Calculated properties

| Crystal | Symmetry | System | Functional | Result | observed |
|---|---|---|---|---|---|
| CsPdSn | P2$_{1}$/m, #11 | - | DFT-r2SCAN | volume 34.4 Å³/atom | - |
| ErTl$_{3}$ | Pm-3m, #221 | - | PBEsol, quasi-harmonic to first order | mean linear thermal expansion at 300 K by PBEsol 21.2 10⁻⁶/K; mean Grüneisen parameter at 300 K by PBEsol 2.19; thermal pressure coefficient at 300 K by PBEsol 3.60 MPa/K | - |
| RbMgBi | P4/nmm, #129 | - | Boltzmann equation in r2SCAN+rVV10 | mean lattice thermal conductivity in r2SCAN with dispersion forces at 300 K 3.29 W/(m K) | - |
| Cr$_{2}$AlB$_{2}$ | Cmmm, #65 | - | DFT-r2SCAN | density 5.40 g/cm³; energy above competing phases -12 meV/atom; cohesive energy 4.98 eV/atom; states at Fermi level 0.56 per eV per atom | - |
| TiNiGe | Pnma, #62 | - | a learned potential, Reuss's bound at 300 K, on a structure that the potential relaxed and DFT didn't | Reuss bulk modulus at 300 K by a learned potential 156.9 GPa | - |
| LaPaO$_{4}$ | R-3m, #166 | temperature: 300 | DFT-r2SCAN | lattice thermal conductivity in its best direction at 300 K by the Boltzmann equation in r2SCAN 10.05 W/(m K); lattice thermal conductivity in its worst direction at 300 K by the Boltzmann equation in r2SCAN 9.33 W/(m K); ratio of the best direction's lattice thermal conductivity to the worst's at 300 K by the Boltzmann equation in r2SCAN 1.08; mean lattice thermal conductivity with one isotope of each element at 300 K by the Boltzmann equation in r2SCAN 9.57 W/(m K); mean width of the phonons, as a share of their frequency, at 300 K by the Boltzmann equation in r2SCAN 1.9 %; share of the lattice thermal conductivity that is tunnelling between modes at 300 K by the Boltzmann equation in r2SCAN 3 % | - |
| Ba$_{2}$MgGe$_{2}$ | P4/mbm, #127 | - | DFT-r2SCAN | volume 31.2 Å³/atom | - |
| alpha-PbF2 | Pnma | - | DFT-HSE06 | calculated least direct gap 5.78 eV; calculated band gap with spin-orbit coupling 5.11 eV | PbF2 (cubic, Fm-3m): band gap 5.0 eV; PbF2 (phase not stated): band gap 5.8 eV (300 K) |